Computed values

- aqueous cleavage of the Si-Si bond of Si(OH)-Si at a corner of a ten-atom cage cut from silicon and capped with H, as on a (111) face (a cluster model of silicon) by F⁻, 3 further explicit waters, etchant at 1 mol/L, associative path: r2SCAN-D4/SMD//B3LYP-D4 (remark: this method missed its lab check) ΔG‡ at 25 °C (maximum rise in G from the reactants or any prior minimum) 58.1 kJ/mol, per-bond log10 TST rate (rate in s⁻¹) for 1 M etchant at T = 25 °C 2.6
- the aqueous cleavage of the Si-N bond of SiF3-NHSiH3 (a cluster model of silicon nitride) by HCl, 3 further explicit waters, etchant at 1 mol/L, its parts already together, associative path: PBE0-D3(BJ)/SMD//B3LYP-D4 (remark: this method missed its lab check; ωB97M-V's Si-N barriers are far below those from measured etch rates) Gibbs free energy barrier at 25 °C (largest rise from the reactants or any preceding minimum, including off-path minima) 63.8 kJ/mol, log₁₀(k_TST/s⁻¹) per bond (25 °C, [preassociated etchant] = 1 M) 1.6
- aqueous acid attack by H3O⁺ on cluster-modeled low-k organosilicate (Si(OSiH3)(OH)2-CH3) with hydrolytic Si-C bond rupture, 3 further explicit waters, etchant at 1 mol/L, dissociative path: DLPNO-CCSD(T)/CBS//B3LYP-D4 plus ωB97M-V/SMD solvation (remark: this method missed its lab check; probably too high, as the hydronium must stay beside the bond) ΔG‡ at 25 °C (maximum rise in G from the reactants or any prior minimum) 185.1 kJ/mol, per-bond log10 TST rate (rate in s⁻¹) for 1 M etchant at T = 25 °C -19.6
- aqueous Si-N scission with OH⁻ as the etching species (Si(OH)3-NHCH3 cluster for SiCN), 3 further explicit waters, etchant at 1 mol/L, associative path: DLPNO-CCSD(T)/CBS//B3LYP-D4 plus ωB97M-V/SMD solvation (remark: this method missed its lab check; ωB97M-V's Si-N barriers are far below those from measured etch rates) ΔG‡ at 25 °C (maximum rise in G from the reactants or any prior minimum) 49.5 kJ/mol, per-bond log10 TST rate (rate in s⁻¹) for 1 M etchant at T = 25 °C 4.1
- splitting of the silicon–hydrogen bond of Si(OSiH3)3–H (a cluster mimicking the native oxide film on silicon) by H2F3⁻ in water, 3 further explicit waters, etchant at 1 mol/L, an alternative to the lowest path found, associative path: ωB97M-V/C-PCM//B3LYP-D4 (remark: this method missed its lab check) ΔG‡ at 25 °C (maximum rise in G from the reactants or any prior minimum) 86.7 kJ/mol
- the aqueous cleavage of the In-O bond of In(OH)2(H2O)-OZn(OH)(H2O)2 (a cluster model of an oxide of In, Ga, Zn or Sn, such as IGZO or ITO) by H3PO4, 3 further explicit waters, etchant at 1 mol/L, an alternative to the lowest path found, a path on which the metal first binds the new group: ωB97M-V/SMD//B3LYP-D4 (remark: this method missed its lab check; the vibrations don't confirm a saddle; the metal has fewer neighbors than in many solids, so may react far more easily than its film; the metal may hold too few waters; ωB97M-V's barriers on metals are below measured ones; forms with a further bridge, which can be much lower, were left out) ΔG‡ at 25 °C (maximum rise in G from the reactants or any prior minimum) 27.4 kJ/mol
- aqueous cleavage of the Si-Si bond of Si(SiH3)(CH3)(OH)-SiH3 (a cluster model of silicon with carbon) by F⁻, 3 further explicit waters, etchant at 1 mol/L, associative path: LC-ωPBE-D3(BJ)/SMD//B3LYP-D4 (remark: this method missed its lab check) ΔG‡ at 25 °C (maximum rise in G from the reactants or any prior minimum) 83.8 kJ/mol, per-bond log10 TST rate (rate in s⁻¹) for 1 M etchant at T = 25 °C -1.9
- oxidation of the Ge–Si bond in the SiGe cluster model Ge(OH)3-SiH3 by HO2⁻ in water, 3 further explicit waters, etchant at 1 mol/L, an alternative to the lowest path found, multistep oxidation: r2SCAN-D4/SMD//B3LYP-D4 (remark: this method missed its lab check; ωB97M-V's barriers for Ge and SiGe are far above those from measured etch rates) ΔG‡ at 25 °C (maximum rise in G from the reactants or any prior minimum) 38.3 kJ/mol
- aqueous-phase Ge–H bond cleavage by H2O in a Ge(GeH3)2(OH)–H cluster representing germanium, 3 further explicit waters, in pure water, an alternative to the lowest path found, associative path: ωB97M-V/C-PCM//B3LYP-D4 (remark: this method missed its lab check; ωB97M-V's barriers for Ge and SiGe are far above those from measured etch rates) ΔG‡ at 25 °C (maximum rise in G from the reactants or any prior minimum) 171.8 kJ/mol
- the aqueous cleavage of the In-O bond of [In(OH)3-OSi(OH)3]⁻ (a cluster model of a silicate of In) by HCl, 3 further explicit waters, etchant at 1 mol/L, its parts already together, an alternative to the lowest path found, a path on which the metal first binds the new group: ωB97M-V/SMD//B3LYP-D4 (remark: this method missed its lab check; the metal has fewer neighbors than in many solids, so may react far more easily than its film; the metal may hold too few waters; ωB97M-V's barriers on metals are below measured ones; forms with a further bridge, which can be much lower, were left out) ΔG‡ at 25 °C (maximum rise in G from the reactants or any prior minimum) 37.6 kJ/mol
- the aqueous cleavage of the Si-C bond of SiF3-CH2SiH3 (a cluster model of SiC or SiCO) by HF, 3 further explicit waters, etchant at 1 mol/L, associative path: r2SCAN-D4/SMD//B3LYP-D4 (remark: this method missed its lab check) ΔG‡ at 25 °C (maximum rise in G from the reactants or any prior minimum) 126.0 kJ/mol, per-bond log10 TST rate (rate in s⁻¹) for 1 M etchant at T = 25 °C -9.3
- Si-N bond breaking by 2 HF (aqueous, Si3N4 cluster model Si(NH2)2(OH)-NHSiH3), 3 further explicit waters, etchant at 1 mol/L, its parts already together, associative path: ωB97M-V/SMD//B3LYP-D4 (remark: this method missed its lab check; probably overstates the barrier, as another protonated group would leave first; ωB97M-V's Si-N barriers are far below those from measured etch rates) ΔG‡ at 25 °C (maximum rise in G from the reactants or any prior minimum) 50.9 kJ/mol, log₁₀(k_TST/s⁻¹) per bond (25 °C, [preassociated etchant] = 1 M) 3.9
- HCl-induced splitting of GeCl3-OGeH3 (GeO2 model cluster) at its Ge–O bond under aqueous conditions, 3 further explicit waters, etchant at 1 mol/L, its parts already together, an alternative to the lowest path found, associative path: ωB97M-V/C-PCM//B3LYP-D4 (remark: this method missed its lab check) ΔG‡ at 25 °C (maximum rise in G from the reactants or any prior minimum) 52.1 kJ/mol
- HCl-mediated Ge–O bond cleavage of Ge(OH)3-OH in water, 3 further explicit waters, etchant at 1 mol/L, its parts already together, an alternative to the lowest path found, associative path: LC-ωPBE-D3(BJ)/SMD//B3LYP-D4 (remark: this method missed its lab check) ΔG‡ at 25 °C (maximum rise in G from the reactants or any prior minimum) 30.7 kJ/mol
- HF-induced splitting of SiH(GeH3)2-GeH3 (SiGe model cluster) at its Si–Ge bond under aqueous conditions, 3 further explicit waters, etchant at 1 mol/L, associative path: ωB97M-V/SMD//B3LYP-D4 (remark: this method missed its lab check; ωB97M-V's barriers for Ge and SiGe are far above those from measured etch rates) ΔG‡ at 25 °C (maximum rise in G from the reactants or any prior minimum) 105.8 kJ/mol, per-bond log10 TST rate (rate in s⁻¹) for 1 M etchant at T = 25 °C -5.7, log k2 (Eyring, per bond, k2 in M⁻¹ s⁻¹, 25 °C, infinite dilution) -5.7
- the aqueous cleavage of the Si-N bond of Si(SiH3)(NH2)2-NHSiH3 (a cluster model of silicon-rich nitride) by water (helped by H3PO4), 3 further explicit waters, etchant at 1 mol/L, associative path: r2SCAN-D4/SMD//B3LYP-D4 (remark: this method missed its lab check; probably overstates the barrier, as another protonated group would leave first; ωB97M-V's Si-N barriers are far below those from measured etch rates) Gibbs free energy barrier at 25 °C (largest rise from the reactants or any preceding minimum, including off-path minima) 46.4 kJ/mol, per-bond log10 TST rate (rate in s⁻¹) for 1 M etchant at T = 25 °C 4.7
- cleavage of the Ge-H bond in Ge(GeH3)2(OH)-H (Ge cluster model) by aqueous HF2⁻, 3 further explicit waters, etchant at 1 mol/L, an alternative to the lowest path found, direct path with no adduct: ωB97M-V/C-PCM//B3LYP-D4 (remark: this method missed its lab check; ωB97M-V's barriers for Ge and SiGe are far above those from measured etch rates) ΔG‡ at 25 °C (maximum rise in G from the reactants or any prior minimum) 123.8 kJ/mol
- the aqueous cleavage of the Ge-Si bond of Ge(SiH3)(OH)2-SiH3 (a cluster model of SiGe) by NH2O⁻, 3 further explicit waters, etchant at 1 mol/L, associative path: ωB97M-V/SMD//B3LYP-D4 (remark: this method missed its lab check; ωB97M-V's barriers for Ge and SiGe are far above those from measured etch rates) ΔG‡ at 25 °C (maximum rise in G from the reactants or any prior minimum) 75.6 kJ/mol, per-bond log10 TST rate (rate in s⁻¹) for 1 M etchant at T = 25 °C -0.4, log k2 (Eyring, per bond, k2 in M⁻¹ s⁻¹, 25 °C, infinite dilution) 0.2
- the aqueous cleavage of the Si-N bond of Si(OH)3-N(SiH3)2 (a cluster model of silicon nitride) by water (helped by F⁻), 3 further explicit waters, etchant at 1 mol/L, an alternative to the lowest path found, associative path: ωB97M-V/C-PCM//B3LYP-D4 (remark: this method missed its lab check; ωB97M-V's Si-N barriers are far below those from measured etch rates) ΔG‡ at 25 °C (maximum rise in G from the reactants or any prior minimum) 101.2 kJ/mol
- water-induced Ge–Ge bond scission in the GeH2(GeH3)-GeH3 cluster model of germanium in aqueous solution, 3 further explicit waters, in pure water, direct path with no adduct: LC-ωPBE-D3(BJ)/SMD//B3LYP-D4 (remark: this method missed its lab check; rough, as its top isn't a saddle; ωB97M-V's barriers for Ge and SiGe are far above those from measured etch rates) ΔG‡ at 25 °C (maximum rise in G from the reactants or any prior minimum) 185.7 kJ/mol, log₁₀(k_TST/s⁻¹) per bond (pure H₂O, 25 °C) -19.7
- the aqueous cleavage of the Si-N bond of Si(NH2)F2-NHSiH3 (a cluster model of silicon nitride) by F⁻, 3 further explicit waters, etchant at 1 mol/L, an alternative to the lowest path found, associative path: ωB97M-V/C-PCM//B3LYP-D4 (remark: this method missed its lab check; ωB97M-V's Si-N barriers are far below those from measured etch rates) ΔG‡ at 25 °C (maximum rise in G from the reactants or any prior minimum) 64.1 kJ/mol
- aqueous cleavage of the Si-O bond of Si(OH)2-O in the ring Si(OH)2O(SiH2O)2 (a cluster model of strained SiO2) by HF with H3O⁺, 3 further explicit waters, etchant at 1 mol/L, its parts already together, associative path: r2SCAN-D4/SMD//B3LYP-D4 (remark: this method missed its lab check) ΔG‡ at 25 °C (maximum rise in G from the reactants or any prior minimum) 60.9 kJ/mol, log₁₀(k_TST/s⁻¹) per bond (25 °C, [preassociated etchant] = 1 M) 2.1
- the aqueous cleavage of the Si-Si bond of SiH(SiH3)2-SiH3 (a cluster model of silicon) by acid hydrolysis with H3O⁺, 3 further explicit waters, etchant at 1 mol/L, direct path with no adduct: PBE0-D3(BJ)/SMD//B3LYP-D4 (remark: this method missed its lab check; probably too high, as the hydronium must stay beside the bond) ΔG‡ at 25 °C (maximum rise in G from the reactants or any prior minimum) 187.5 kJ/mol, per-bond log10 TST rate (rate in s⁻¹) for 1 M etchant at T = 25 °C -20.1
- ethylenediamine-mediated hydrolysis of the Si–O linkage in the SiO2 model compound Si(OH)3-OSi(OH)3 under aqueous conditions, 3 further explicit waters, etchant at 1 mol/L, an alternative to the lowest path found, associative path: LC-ωPBE-D3(BJ)/SMD//B3LYP-D4 (remark: this method missed its lab check) ΔG‡ at 25 °C (maximum rise in G from the reactants or any prior minimum) 45.5 kJ/mol
- Si-Ge bond breaking by H2O, with assistance from NH3, in the water-solvated Si(GeH3)(OH)2-GeH3 cluster model of SiGe, 3 further explicit waters, etchant at 1 mol/L, associative path: ωB97M-V/SMD//B3LYP-D4 (remark: this method missed its lab check; ωB97M-V's barriers for Ge and SiGe are far above those from measured etch rates) ΔG‡ at 25 °C (maximum rise in G from the reactants or any prior minimum) 57.1 kJ/mol, per-bond log10 TST rate (rate in s⁻¹) for 1 M etchant at T = 25 °C 2.8, log k2 (Eyring, per bond, k2 in M⁻¹ s⁻¹, 25 °C, infinite dilution) 2.8
- hafnium–oxygen bond rupture by the combined action of HF and H3O⁺ in water for the Hf(OH)3–OSi(OH)3 cluster representing hafnium silicate, 3 further explicit waters, etchant at 1 mol/L, its parts already together, a path on which the metal first binds the new group: r2SCAN-D4/SMD//B3LYP-D4 (remark: this method missed its lab check; the metal has fewer neighbors than in many solids, so may react far more easily than its film; the metal may hold too few waters; ωB97M-V's barriers on metals are below measured ones; forms with a further bridge, which can be much lower, were left out) ΔG‡ at 25 °C (maximum rise in G from the reactants or any prior minimum) 60.1 kJ/mol, log₁₀(k_TST/s⁻¹) per bond (25 °C, [preassociated etchant] = 1 M) 2.3
- the aqueous cleavage of the Si-O bond of Si(OH)2F-OSiH3 (a cluster model of SiO2) by acid hydrolysis with H3O⁺, 1 further explicit water, etchant at 1 mol/L, associative path: ωB97M-V/C-PCM//B3LYP-D4 (remark: this method missed its lab check; a structure keeps a stray imaginary mode; with so few waters the separated reactants lie too high, so the etchant seems too reactive) ΔG‡ at 25 °C (maximum rise in G from the reactants or any prior minimum) 78.1 kJ/mol, per-bond log10 TST rate (rate in s⁻¹) for 1 M etchant at T = 25 °C -0.9
- the aqueous cleavage of the Si-O bond of Si(OH)2F-OSi(OH)3 (a cluster model of SiO2) by two HF, 3 further explicit waters, etchant at 1 mol/L, its parts already together, an alternative to the lowest path found, associative path: ωB97M-V/SMD//B3LYP-D4 (remark: this method missed its lab check) ΔG‡ at 25 °C (maximum rise in G from the reactants or any prior minimum) 46.8 kJ/mol
- cleavage of the Ge-H bond in Ge(GeH3)(OH)2-H (Ge cluster model) by aqueous HF2⁻, 3 further explicit waters, etchant at 1 mol/L, an alternative to the lowest path found, direct path with no adduct: PBE0-D3(BJ)/SMD//B3LYP-D4 (remark: this method missed its lab check; ωB97M-V's barriers for Ge and SiGe are far above those from measured etch rates) ΔG‡ at 25 °C (maximum rise in G from the reactants or any prior minimum) 116.6 kJ/mol
- HBr-induced splitting of InCl2(H2O)-NH2 (InN model cluster) at its In–N bond under aqueous conditions, 3 further explicit waters, etchant at 1 mol/L, its parts already together, a path on which the metal first binds the new group: LC-ωPBE-D3(BJ)/SMD//B3LYP-D4 (remark: this method missed its lab check; the metal has fewer neighbors than in many solids, so may react far more easily than its film; the metal may hold too few waters; ωB97M-V's barriers on metals are below measured ones) ΔG‡ at 25 °C (maximum rise in G from the reactants or any prior minimum) 52.3 kJ/mol, log₁₀(k_TST/s⁻¹) per bond (25 °C, [preassociated etchant] = 1 M) 3.6
- H2O2-induced oxidation in water of the Ge–Si linkage in a Ge(OH)3–SiH3 cluster representing SiGe, 3 further explicit waters, etchant at 1 mol/L, multistep oxidation: PBE0-D3(BJ)/SMD//B3LYP-D4 (remark: this method missed its lab check; ωB97M-V's barriers for Ge and SiGe are far above those from measured etch rates) ΔG‡ at 25 °C (maximum rise in G from the reactants or any prior minimum) 77.7 kJ/mol, per-bond log10 TST rate (rate in s⁻¹) for 1 M etchant at T = 25 °C -0.8
- the aqueous cleavage of the Si-N bond of Si(NH2)3-NH2 (a cluster model of silicon nitride) by water (helped by ethylenediamine), 3 further explicit waters, etchant at 1 mol/L, associative path: LC-ωPBE-D3(BJ)/SMD//B3LYP-D4 (remark: this method missed its lab check; ωB97M-V's Si-N barriers are far below those from measured etch rates) ΔG‡ at 25 °C (maximum rise in G from the reactants or any prior minimum) 58.4 kJ/mol, per-bond log10 TST rate (rate in s⁻¹) for 1 M etchant at T = 25 °C 2.6